K2Ir3O9 (I23), 193Ir Mössbauer spectrum / r²SCAN / QS(Ir): -3.40 mm/s / electric field gradient V_zz at Ir: -20.7 ×10²¹ V/m² / asymmetry parameter of the electric field gradient at Ir: 0.64
Nb5Ru4Si4 (I4/m), V_Nb (q = 0), under Nb-rich growth conditions, 2a site at x = 0, y = 0, z = 0 / r²SCAN (remark: ends as Ru on Nb's site, 4.6 Å from a vacancy of Ru) / formation energy E_f: 2.75 eV
Sb16Te13.4Se70.6 glass / HSE06 (remark: a learned potential made the glass; the network and its density may be an artifact of the potential) / calculated band gap excluding tail states: 1.861 eV
Ag2InGaO4 (P-3m1) / HSE06 + spin-orbit coupling / undoped Seebeck coefficient at 900 K in the density-of-states scattering model: -925 uV/K